DFT results

With r2SCAN meta-GGA, we obtain for N4 Nb4 O1 S3 (P1, triclinic) a mean distance from S to its 3 nearest neighbours of 2.532 Å.
With HSE06 hybrid DFT, we obtain for intermetallic Ti6PdPt (Pm-3, cubic) ((110) in-plane biaxial strain of +1.5%) a lowest optical phonon at the zone centre (negative if imaginary) of 122.2 cm⁻¹.
Calculations on the radium cadmium antimonide RaCd2Sb2 (P-3m1, trigonal) (at 6 gigapascals) with HISS+SOC yield a volume of 30.1 Å³/atom.
Calculations on intermetallic HfAuAl (Amm2, orthorhombic) with HSE06 hybrid DFT (remark: doubtful: the cells may differ in a second way, such as a distortion that only some of them made, so their differences needn't come from the stated change) yield a density of states within about 0.4 eV of the Fermi level of 0.400 states/eV per atom.
Calculations on Ga2 In2 N1 Sb3 (P3m1, trigonal) (+1.2% shear, axes [11-20] and [0001]) with r2SCAN meta-GGA (remark: without LO-TO splitting) yield a highest zone-center phonon of 508 cm-1.
Calculations on intermetallic ZnSnBi2 (I-42d, tetragonal) with HSE06 hybrid DFT yield a volume of 34.8 Å³/atom.
With GGA-PBEsol, we obtain for strontium metatantalate (C2/m, monoclinic) (+2.4% shear, axes [100] and [010]) a theoretical band gap of 4.13 eV. When unstrained SrTa2O6 (phase not stated) is measured, the band gap is 4.4 eV (powder).
With GGA-PBEsol, we obtain for As2 Ga2 Mg1 O7 (R32, rhombohedral) a formation energy of -1.70 eV/atom.
Calculations on Cd1 Mg4 S4 Se1 (R3m, rhombohedral) with PET-MAD-S 1.6 (machine-learned potential) yield a bulk modulus of 56 GPa.
With PET-OMat-S (machine-learned potential), we obtain for C1 Cr1 N1 Zr1 (R3m, rhombohedral) (remark: not the ground state) a bulk modulus of 232 GPa.
With DFT-LDA, we obtain for Br1 Cs1 I1 K1 (R3m, rhombohedral) a volume of 40.4 Å³/atom.
Calculations on Na4ZnAs2 (R-3m) (-0.8% biaxial strain in the (0001) plane) with HSE06 hybrid DFT yield a theoretical band gap of 1.18 eV.